r2SCAN run on ordered Cs₀.₅Li₀.₅Ag₂Bi (space group P3m1) finished: heat of formation = -0.1 eV per atom